AcBr<sub>2</sub>I (Cmcm, no. 63) / r²SCAN / maximum distance from Br to its first-shell neighbors: 3.999 Å
Br<sub>2</sub>GaI (C2/m, no. 12), P = 4 GPa / HSE06+D3 / maximum distance from Br to its first-shell neighbors: 2.429 Å / volume change: -26.06 %
Rb2HOBr (P21/m), -0.5% uniaxial strain along [001] / r²SCAN / maximum distance from Br to its first-shell neighbors: 3.930 Å / average lateral strain: 0.155 %
Au<sub>2</sub>BrCs<sub>3</sub> (Immm, no. 71), P = 1 GPa / r²SCAN / maximum distance from Br to its first-shell neighbors: 3.556 Å / volume change: -7.574 %
BrIOSr<sub>2</sub> (Ima2, no. 46) / r²SCAN / maximum distance from Br to its first-shell neighbors: 3.190 Å
CsKBe2Br6 (Cm), +0.75% biaxial strain in the (100) plane / r²SCAN / maximum distance from Br to its first-shell neighbors: 2.299 Å / out-of-plane strain normal to (100): -0.419 %
BrCl<sub>2</sub>Ga (C2/m, no. 12) / r²SCAN+D3(BJ) / maximum distance from Br to its first-shell neighbors: 2.265 Å
Br<sub>4</sub>Cs<sub>2</sub>InK (P2/m, no. 10), P = 3 GPa / r²SCAN / maximum distance from Br to its first-shell neighbors: 3.473 Å / volume change: -13.46 %
RbLiBr2 (Immm), +0.75% uniaxial strain along [100] / r²SCAN / maximum distance from Br to its first-shell neighbors: 2.580 Å / average lateral strain: -0.198 %
orthorhombic CsPbBr3 (Pnma), -0.8% uniaxial strain along [001] / r²SCAN / maximum distance from Br to its first-shell neighbors: 3.235 Å / average lateral strain: 0.249 %
Ba<sub>2</sub>BrCIN<sub>2</sub> (Cm, no. 8), P = 6 GPa / r²SCAN / maximum distance from Br to its first-shell neighbors: 3.290 Å / volume change: -15.64 %
BrI<sub>2</sub> (C2, no. 5), +1% [010] uniaxial strain / r²SCAN+D3(BJ) / maximum distance from Br to its first-shell neighbors: 2.763 Å